DFT results

RPBE on rescaled r2SCAN geometries run on Ni2Si (dinickel silicide) (space group #62), interstitial F (F_i), ground-state configuration, F adjacent to 1 Si and 3 Ni, F2 gas as the F reservoir (remark: not checked against measurements) finished: E_sol (no ZPE) = 1.27 eV, energy of dissolution (r2SCAN ZPVE included) = 1.30 eV
B2GP-PLYP-D3(BJ)//ωB97X-D3(BJ) run on gas-phase ion-pair formation e⁻ + Te(vinyl) → Te⁻ + C2H3⁺ + e⁻ (remark: not checked against measurements) finished: thermochemical onset at 0 K = 9.38 eV
r2SCAN run on B-tantalum pentoxide, Cu replacing Ta (Cu_Ta) (remark: the spin is unsure) finished: number of unpaired electrons (q = +3) = 3, number of unpaired electrons (q = +1) = 1, number of unpaired electrons (q = -2) = 2, number of unpaired electrons (q = -3) = 1, number of unpaired electrons (q = -4) = 0.0, Cu local moment for q = +3 (PAW sphere) = 0.91 Bohr magnetons
transition-state theory on HSE06-D3(BJ)//r2SCAN+rVV10 run on amorphous InGaZnO4 with a surface OH concentration of 6.9 per nm², reaction O-W(NtBu)2(NMe2)* + H2O → O-W(NtBu)2(OH)* + HNMe2 (co-reactant's ligand exchange; following O-H* + W(NtBu)2(NMe2)2 → O-W(NtBu)2(NMe2)* + HNMe2; the grafted W is bonded to one O and one OH of the surface), surface cell area 1.16 nm² (remark: r2SCAN+rVV10 missed its lab check on barriers; a higher saddle may lie on the way; one patch of a glass that a learned potential made) finished: base-10 logarithm of the per-site rate (s⁻¹, per free site) of barrier crossing from the gas at 1 Torr and 200 °C = -3.2, base-10 logarithm of the per-site rate (s⁻¹, per free site) of barrier crossing from the gas at 1 Torr and 300 °C = -2.4, base-10 logarithm of the per-site rate (s⁻¹, per free site) of barrier crossing from the gas at 1 Torr and 400 °C = -1.9, log10 of the rate coefficient in s⁻¹ for crossing the barrier out of the adsorbed state at 100 °C = -4.9, log10 of the rate coefficient in s⁻¹ for crossing the barrier out of the adsorbed state at 200 °C = -1.3, log10 of the rate coefficient in s⁻¹ for crossing the barrier out of the adsorbed state at 300 °C = 1.1
rev-vdW-DF2//r2SCAN+rVV10 run on clean germanium (001) 2×1 surface under an equibiaxial in-plane strain of −3.0%, neutral As atom on Ge's site, surface cell area 1.20 nm² (remark: r2SCAN+rVV10 missed its lab check) finished: segregation energy from layer 9 to the surface layer, negative if favorable = -1.38 eV, E(layer 2) − E(layer 9) = -0.45 eV, energy change on moving the atom from the ninth to the third layer, between dimer rows = -0.15 eV, third-layer segregation energy under a dimer row, referenced to the ninth layer, negative if favourable = -0.43 eV, E_seg, 9th → 4th layer, between dimer rows (negative if favorable) = -0.18 eV, fourth-layer segregation energy under a dimer row, referenced to the ninth layer, negative if favourable = -0.35 eV
ωB97M-V//r2SCAN+rVV10 run on SiH3(NEt2) adsorbed on bare Si(100), with buckled dimers (p(2×2)), coverage 0.85 per nm², intact (remark: the same calculation in r2SCAN+rVV10 missed its lab check; at best metastable, as a reacted form is lower in r2SCAN+rVV10) finished: adsorption energy E_ads (negative = exothermic) = -1.87 eV
PBEsol (partly with r2SCAN force constants) + T-matrix and Boltzmann transport run on wurtzite gallium nitride, Mg replacing Ga (Mg_Ga), -1 charge state, 1 × 10²⁰ defects per cm³, at 300 K within the relaxation time approximation, excluding scattering by free carriers (remark: the same calculation in r2SCAN missed its lab check on dopants that give free carriers; the defect's scattering is probably a little low) finished: phonon frequency at 50% thermal conductivity accumulation = 2.5 THz, phonon mean-free-path threshold below which 50% of heat conduction occurs = 600 nm
r2SCAN+rVV10 run on hydrogenated amorphous silicon carbonitride (SiCN:H) with 21% H (modelled as Si46N32C26H28), reaction Si-C + NH3 → Si-NH2 + H-C of one molecule with one Si-C bond, at one 1.91 Å bond picked as typical, with the attacked Si bonded to 2 N and 2 C, and the leaving C to 4 Si at angles of 98°, 118° and 137° to the bond (remark: barely checked against measurements; the glass is a bond-switching model; this glass's gap and easiest reactions may be those of defects; probably about 0.2 eV too low, to judge by coupled cluster on molecules) finished: transition-state energy relative to the gas-phase molecule and pristine glass = 2.32 eV, E_act with respect to the molecule's most favorable state next to the bond = 2.84 eV
r2SCAN+rVV10 run on MgCp2 adsorbed on bare W(110), coverage 0.88 per nm², intact (remark: partly dissociated, with a bond stretched by over 18%) finished: surface preparation energy (distortion to the adsorption geometry) = 0.78 eV, adsorbate deformation energy = 6.38 eV, interaction energy of adsorbate and substrate frozen in their adsorbed geometries = -10.16 eV, non-local van der Waals contribution to the adsorption energy = -1.10 eV
ωB97X-D3(BJ) run on gaseous Mo(NtBu)(OH)2⁻, doublet, anion of: (tert-butylimido)dihydroxomolybdenum finished: stockholder (Hirshfeld) charge on Mo = 0.23 e, Hirshfeld charge q(NtBu) = -0.51 e, Hirshfeld q(OH) per ligand = -0.36 e, Hirshfeld spin on Mo = 0.96, Hirshfeld ρ_spin(NtBu) = -0.05, Hirshfeld spin population per hydroxo ligand = 0.04
ωB97M-V//ωB97X-D3(BJ) run on gas-phase dissociative electron attachment e⁻ + MoCp2Me2 → MoCp2Me⁻ + CH3 (remark: not checked against measurements) finished: thermochemical onset at 0 K = 1.16 eV
r2SCAN run on TiN (titanium nitride) (space group #225), Ru diffusion via vacancies, Ti sublattice, paired with V_Ti, rich limits at the elemental references or the onset of spontaneous vacancy formation, other compounds not considered (remark: this method missed its lab check; diffusion in real samples may be far faster) finished: diffusion activation energy at the equilibrium vacancy concentration under Ti-rich conditions = 5.55 eV, diffusion activation energy at the equilibrium vacancy concentration under N-rich conditions = 3.34 eV
scalar-relativistic Hartree-Fock run on isolated neutral Pd–Ag atom pair, lowest unrestricted SCF solution located (remark: unlike r2SCAN's) finished: net number of unpaired electrons at 0.45 Å = 7, net number of unpaired electrons at 0.5 Å = 7, net number of unpaired electrons at 1.2 Å = 3
transition-state theory on rev-vdW-DF2//r2SCAN+rVV10 run on OH-terminated amorphous SiO2 (4.1 OH nm⁻²), reaction O-[C4H12NSi]* + HfCp(OMe)3 → O-Hf(C5H5)(OMe)2* + [C4H12NSi]OMe (HfCp(OMe)3 = (cyclopentadienyl)trimethoxohafnium) at a full inhibitor layer of bis(dimethylamino)dimethylsilane (bound by SiMe2(NMe2)2 + H* → SiC4H12N* + C2H7N; 2.1 per nm²), supercell area 1.45 nm², p_gas = 10 Pa (remark: not checked against measurements; an unconfirmed saddle; one patch of a glass that a learned potential made; the slab has a lower form; with estimated vibrations) finished: log10(k/s⁻¹) from the adsorbed state at 250 °C = -7.9
LAK on r2SCAN geometries run on amorphous ternary oxide containing gallium and zinc in a mole ratio of 2 to 1, O atom (bonded to 2 Ga; 2.82 Å from the defect) at an O vacancy (charge +2; the missing O was bonded to 3 Ga; nearest metals Ga at 2.4 Å, Ga at 2.5 Å, Ga at 2.6 Å, Ga at 2.8 Å and Zn at 3.0 Å) (remark: such values missed their lab check; a learned potential made the glass; includes a lasting rearrangement of the glass) finished: electric quadrupole coupling constant C_Q of the O-17 nucleus = -4.88 MHz
rev-vdW-DF2 run on surface reaction AlClF_ads → AlCl_ads + F_ads on RhAl(110), Al/Rh termination finished: Al–F distance in the transition state, breaking bond = 2.52 Å, rigid-slab imaginary frequency at the first-order saddle point, given as a positive number = 141 cm-1, q_ads(TS), net Bader charge = 0.03 e, zero-point vibrational energy correction to the forward reaction barrier = -0.02 eV
rev-vdW-DF2 run on an adlayer of CN on Pt(111), 1.29 nm² cell finished: work function at a coverage of 10.9 per nm² = 9.68 eV, mean Bader charge per adsorbate at 10.9 per nm² = -0.19 e, work function at a coverage of 14.8 per nm² = 9.69 eV, mean Bader charge per adsorbate at 14.8 per nm² = -0.11 e
ωB97M(2) with measured sublimation enthalpies and rev-vdW-DF2's formation energy of the solid run on reaction 8 AlH3(N(CH3)3)(g) + TaBr5(g) → Al3Ta(s) + 5 AlH2Br(g) + 8 N(CH3)3(g) + 7 H2(g) (remark: the same calculation in ωB97M-V missed its lab check) finished: reaction enthalpy at 298 K = 2.38 eV
PBEsol on r2SCAN+rVV10 geometries run on niobium substituted on the zirconium site at the 180° domain wall on (010) in ferroelectric Pca2_1 ZrO2, tetragonal order reversed and polar layers in registry across the DW (local Pbca structure), defect charge +1, site (0, 0, 0) of the nonpolar reference cell, 1 defect/54 Å² of DW, DW propagation by O displacement across the cation plane (remark: not checked against measurements; uncorrected for its images' field, which can attract the wall) finished: ΔE‡ of the domain-wall step through the defect, easier direction = 0.699 eV, harder-direction activation barrier for a domain-wall step across the defect = 0.707 eV, overall barrier to wall passage through the defect, lower-barrier direction = 0.749 eV, maximum cumulative energy rise as the domain wall passes the defect, harder direction = 0.749 eV
LAK with a full core hole on r2SCAN geometries run on amorphous In-Ga-Zn-O (In:Ga:Zn = 2:1:2), O atom (neighbours Ga at 1.80 Å (which has 5 O), Zn at 1.94 Å (4 O), In at 2.08 Å (6 O)), defect-free, melt-quenched sample 2, broadened by 1 eV, energy scale aligned to the experimental peak of ZnO (remark: such values missed their lab check; a learned potential made the glass) finished: oxygen K-edge XAS onset (0.25 Mb cross-section threshold) = 532.45 eV, centre of gravity of the oxygen K-edge X-ray absorption spectrum over 528–548 eV = 538.51 eV, photon energy of the 1st of 2 absorption maxima at the oxygen K edge = 534.5 eV, O K-edge XAS peak position (peak 2 of 2) = 537.9 eV
scalar-relativistic CCSD(T) run on isolated neutral Mn–Tl atom pair, lowest state identified, atoms colliding head-on, vs. initial relative kinetic energy (remark: not checked against measurements) finished: minimum approach distance at an energy of 300 eV = 0.889 Å
r2SCAN run on zinc blende Al0.83Sc0.17N with In on 2.08% of the cation sites, stress-free, one quasi-random Al39Sc8InN48 cell (remark: the same calculation in HSE06 missed its lab check) finished: theoretical band gap Eg (counting any defect levels) = 3.57 eV
transition-state theory on optB88-vdW//r2SCAN+rVV10 run on OH-terminated amorphous Al2O3 (7.2 OH nm⁻²), methanethiol adsorbed, 1.11 nm² surface unit cell (remark: not checked against measurements; one patch of a glass that a learned potential made; the slab has a lower form) finished: Arrhenius activation energy Ea,des for desorption of the intact molecule, T = 250 °C = 0.71 eV, decadic logarithm of the molecular desorption rate constant in s⁻¹ at 150 °C = 8.1, decadic logarithm of the molecular desorption rate constant in s⁻¹ at 250 °C = 9.8, decadic logarithm of the molecular desorption rate constant in s⁻¹ at 350 °C = 10.9, decadic logarithm of the molecular desorption rate constant in s⁻¹ at 450 °C = 11.6
r2SCAN run on amorphous In-Ga-Zn-O (In:Ga:Zn = 5:1:3), Ga atom (bonded to 4 O; 2.53 Å from the defect) at interstitial H (charge -1; as H on metal; nearest metals In at 1.8 Å, Zn at 1.9 Å, In at 2.3 Å, Ga at 2.5 Å and Zn at 3.4 Å) (remark: not checked against measurements; a learned potential made the glass; usually not the lowest form at this charge; without the cell's charged background, about 0.2 eV higher per unit of positive charge; with the core hole its sign may differ) finished: initial-state Ga 1s core-level binding energy shift relative to the Ga average in the defect-free film = -0.19 eV, initial-state gallium 1s core-electron binding energy minus that of the same atom without the defect = -0.28 eV
PBEsol ΔSCF on r2SCAN+rVV10 geometries run on Ir(111) with one fcc-bound O atom per four top-layer Ir atoms (2×2 periodicity), surface Ir atom (bonded to 9 Ir, and to C of the adsorbate; 1.1 Å below the adsorbate-free surface's top heavy atom) beside reacted ZnEt2 (split into C2H5Zn (on Ir) and C2H5 (on Ir)), surface coverage 0.98 nm⁻² (remark: its lab check passed, but had no case like this; other products may be lower) finished: Ir 4f7/2 XPS peak position on a Fermi-referenced binding-energy scale calibrated with one measured line = 60.32 eV, binding energy offset of the iridium 4f7/2 photoemission peak from the substrate's own peak = -0.49 eV
ωB97X-D3(BJ) run on gaseous TaMeCl2⁻, doublet, anion of: dichloro(methyl)tantalum (remark: a ground state's spin is unsure) finished: stockholder (Hirshfeld) charge on Ta = -0.02 e, Hirshfeld charge on the CH₃ ligand = -0.32 e, lowest Hirshfeld (stockholder) charge at any one chlorine centre = -0.34 e, max. Hirshfeld charge on one Cl atom = -0.32 e, Hirshfeld spin on Ta = 0.90, Hirshfeld spin population on the methyl ligand = 0.04
r2SCAN run on amorphous In-Ga-Zn oxide (In:Ga:Zn = 3:1:2), Zn atom (bonded to 4 O; 3.40 Å from the defect) at an O vacancy (charge 0; the missing O was bonded to 1 In and 3 Zn; nearest metals In at 1.7 Å, Zn at 2.0 Å, Zn at 2.3 Å, Zn at 2.5 Å and Zn at 3.4 Å) (remark: such values missed their lab check; a learned potential made the glass; it may ionize in a larger cell) finished: QCC C_Q for Zn-67 = 26.2 MHz, electric field gradient asymmetry parameter = 0.24
HSE06 run on wurtzite GaN with Zn on 12.5% of the cation sites and Zr on 12.5% of the cation sites, stress-free, one quasi-random Ga36Zn6Zr6N48 cell (remark: not checked against measurements) finished: static dielectric constant in the c-plane, strain-clamped = 10.49, static dielectric constant along c at fixed strain = 14.32
ωB97M-V/SMD//B3LYP-D4 run on oxidative attack of aqueous HO2⁻ on the Ge–Si bond of the GeH2(SiH3)–SiH3 cluster model of SiGe, 1 further explicit water, etchant at 1 mol/L, multistep oxidation (remark: this method missed its lab check; with so few waters the separated reactants lie too high, so the etchant seems too reactive; ωB97M-V's barriers for Ge and SiGe are far above those from measured etch rates) finished: Gibbs free energy barrier at 25 °C (largest rise from the reactants or any preceding minimum) = 34.3 kJ mol⁻¹, log10(k_Eyring/s⁻¹) per bond at 25 °C with 1 mol/L etchant = 6.8, log_10 of the per-bond second-order Eyring rate constant (M⁻¹ s⁻¹) at 25 °C in the dilute limit = 6.8
ωB97M-V/SMD//B3LYP-D4 run on oxidation of the Ge–H bond in the Ge cluster model Ge(GeH3)(OH)2-H by H2O2 in aqueous solution, one-step oxidation pathway at c_etchant = 1 M, model with 3 additional explicit H₂O (remark: this method missed its lab check; B3LYP-D4 and ωB97M-V disagree, so the saddle may be misplaced; probably too high, as this functional overestimates saddles with a long O-O bond; ωB97M-V's barriers for Ge and SiGe are far above those from measured etch rates) finished: electronic part (gas phase) of the Gibbs activation barrier at 25 °C = 46.4 kJ mol⁻¹, solvation contribution to the Gibbs free energy of activation (implicit solvent, 25 °C) = 65.0 kJ mol⁻¹, ZPE correction to the activation free energy at 25 °C = -3.1 kJ mol⁻¹, ΔH‡_thermal (25 °C, excl. ZPE) = -0.9 kJ mol⁻¹, activation entropy term −TΔS‡ at 25 °C = 54.6 kJ mol⁻¹
r2SCAN+rVV10 run on fluorinated monoclinic HfO2(-111), with 18.3 F per nm², ligand transfer F* + BCl3 → Cl* + BFCl2, which hands Cl to a top Hf atom (originally bonded to 5 F and 3 O), 1.31 nm² cell (remark: the starting site has a lower form; the surface is metastable, as it has a lower form) finished: ZPE correction to the activation energy from the adsorbed state = 0.00 eV, zero-point correction to the apparent activation barrier, measured from the separated reactants = 0.01 eV, zero-point vibrational energy correction to the adsorption energy before reaction = 0.02 eV
ωB97X-D3(BJ) run on gaseous AlMe(OEt)⁻, singlet, anion of: ethoxo(methyl)aluminium finished: stockholder (Hirshfeld) charge on Al = -0.15 e, Hirshfeld charge on the CH₃ ligand = -0.39 e, net charge on the OC2H5 ligand from Hirshfeld population analysis = -0.46 e